Computed values

Within r2SCAN+rVV10, an O atom (in CO2; bonded to C) of reacted CO2 (inserted into a surface Si-Si bond) on Si(100)-(2×1):F with F–Si–Si–F dimers (adsorption density 0.85 nm⁻²) (remark: other products may be lower) is found to have an oxygen–carbon bond length of 1.19 Å and a z coordinate relative to the highest non-hydrogen atom of the slab without adsorbate of 1.1 Å.
An O atom (in C5H7O; bonded to C, and to 3 Ti of the surface) of reacted acetylacetone (enol) (split into C5H7O (on Ti), O (on Ti) and H (on Ti)) on adsorbate-free Ti(0001) (adsorption density 0.84 nm⁻²) was studied in r2SCAN+rVV10 (remark: other products may be lower), where its oxygen–carbon bond length equals 1.53 Å, its shortest adsorbate–surface O–Ti distance equals 2.01 Å, its longest adsorbate–surface O–Ti bond equals 2.22 Å and its z coordinate relative to the highest non-hydrogen atom of the slab without adsorbate equals 1.3 Å.
Within r2SCAN+rVV10, an O atom (bonded to C and Si, and to Ru of the surface; one of 2 alike) of intact adsorbed (3-aminopropyl)triethoxysilane on Ru(0001) slab with an ordered (2×2) overlayer of O adatoms in threefold hcp positions (¼ monolayer) (adsorption density 0.57 nm⁻²) is found to have an oxygen–carbon bond length of 1.44 Å, an oxygen–silicon bond length of 1.65 Å, a bond length between adsorbate O and surface Ru of 2.51 Å and a z coordinate relative to the highest non-hydrogen atom of the slab without adsorbate of 1.4 Å.
Within r2SCAN+rVV10, an O atom (in C12H28HfO4; bonded to C and Hf, and to Si of the surface) of reacted Hf(OiPr)4 (split into C9H21HfO3 (on O) and C3H7O (on Si)) on amorphous SiO2 with 4.1 Si-CH3 per nm² (coverage 0.34 per nm²) (remark: one small patch, and a learned potential made the glass; other products may be lower) is found to have an oxygen–carbon bond length of 1.47 Å, an oxygen–hafnium bond length of 2.54 Å, a bond length between adsorbate O and surface Si of 1.67 Å and a z coordinate relative to the highest non-hydrogen atom of the slab without adsorbate of 0.3 Å.
An O atom (in C4H10AlO; bonded to C and Al, and to Si of the surface) of the adsorbed product of the step AlMe2(OiPr) → AlMe(OiPr)* + Me* on pristine (0001) facet of β-phase Si3N4 (adsorption density 0.67 nm⁻²) was studied in r2SCAN+rVV10 (remark: the surface is metastable, as it has a lower form; the product may have lower forms), where its oxygen–carbon bond length equals 1.49 Å, its oxygen–aluminum bond length equals 1.91 Å, its bond length between adsorbate O and surface Si equals 1.70 Å and its z coordinate relative to the highest non-hydrogen atom of the slab without adsorbate equals 1.1 Å.
An O atom (in CHO2; bonded to C, and to 2 Hf of the surface) of reacted HCOOH (split into CHO2 (on Hf) and H (on N)) on aminated monoclinic HfO2(001), with 3.8 bridging NH2 and 3.8 bridging OH per nm² (coverage 0.95 per nm²) was studied in r2SCAN+rVV10 (remark: the surface is metastable, as it has a lower form; other products may be lower), where its oxygen–carbon bond length equals 1.29 Å, its shortest adsorbate–surface O–Hf distance equals 2.36 Å, its longest adsorbate–surface O–Hf bond equals 2.37 Å and its z coordinate relative to the highest non-hydrogen atom of the slab without adsorbate equals 0.0 Å.
Within r2SCAN+rVV10, an O atom (bonded to C and Ti, and to Al of the surface; one of 3 alike) of intact adsorbed Ti(OMe)4 on clean α-Al2O3(0001) surface (adsorption density 0.73 nm⁻²) is found to have an oxygen–carbon bond length of 1.42 Å, an oxygen–titanium bond length of 2.04 Å, a bond length between adsorbate O and surface Al of 1.80 Å and a z coordinate relative to the highest non-hydrogen atom of the slab without adsorbate of 1.9 Å.
Within r2SCAN+rVV10, an O atom (in C10H14InO4; bonded to C and In; one of 4 alike) of the adsorbed product of the step O-H* + In(acac)3 → O-In(acac)2* + Hacac on hydroxylated wurtzite ZnO(0001) (5.6 bridging OH/nm²) (adsorption density 0.92 nm⁻²) (remark: the slab has an unscreened polarization field; the product may have lower forms) is found to have an oxygen–carbon bond length of 1.27 Å, an oxygen–indium bond length of 2.16 Å and a z coordinate relative to the highest non-hydrogen atom of the slab without adsorbate of 3.4 Å.
An O atom (in C4H10AlO; bonded to C and Al, and to Pt of the surface) of the adsorbed product of the step AlMe2(OiPr) → AlMe(OiPr)* + Me* on adsorbate-free Pt(111) (adsorption density 0.94 nm⁻²) was studied in r2SCAN+rVV10 (remark: the program warned about the relaxation's electronic state; the product may have lower forms), where its oxygen–carbon bond length equals 1.44 Å, its oxygen–aluminum bond length equals 1.79 Å, its bond length between adsorbate O and surface Pt equals 2.21 Å and its z coordinate relative to the highest non-hydrogen atom of the slab without adsorbate equals 2.3 Å.
Within r2SCAN+rVV10, an O atom (bonded to C and Ti) of intact adsorbed Ti(OiPr)4 on bare Cu(111) (coverage 0.67 per nm²) is found to have an oxygen–carbon bond length of 1.42 Å, an oxygen–titanium bond length of 1.77 Å and a z coordinate relative to the highest non-hydrogen atom of the slab without adsorbate of 4.7 Å.
Within r2SCAN+rVV10, an O atom (bonded to C, and to Si and Ti of the surface; one of 2 alike) of intact adsorbed Mo(CO)6 on bare TiSi2 (001) substrate (C54 phase) (adsorption density 0.64 nm⁻²) (remark: the thin slab distorts; the surface is metastable, as it has a lower form; at best metastable, as a reacted form is lower) is found to have an oxygen–carbon bond length of 1.48 Å, a bond length between adsorbate O and surface Si of 1.77 Å, a bond length between adsorbate O and surface Ti of 2.14 Å and a z coordinate relative to the highest non-hydrogen atom of the slab without adsorbate of 1.3 Å.
An O atom (in C2H6GaO; bonded to C and Ga, and to Ga of the surface; accepting an H bond from O) of the adsorbed product of the step O-GaMe2* + N2O → O-GaMe(OMe)* + N2 (earlier: GaMe3 binds at O-H and loses Me as CH4) on hydroxylated β-Ga2O3(010), with 5.8 terminal OH and 5.8 bridging OH per nm² (coverage 0.73 per nm²) was studied in r2SCAN+rVV10 (remark: the product may have lower forms), where its oxygen–carbon bond length equals 1.44 Å, its oxygen–gallium bond length equals 1.89 Å, its bond length between adsorbate O and surface Ga equals 2.13 Å, its H-to-acceptor distance in the hydrogen bond received from oxygen equals 1.82 Å and its z coordinate relative to the highest non-hydrogen atom of the slab without adsorbate equals -0.4 Å.